Calculated properties

| formula | space group | functional | calculated minimum direct band gap [eV] |
|---|---|---|---|
| ScSbO4 | P21/c | GGA-PBEsol | 2.173 |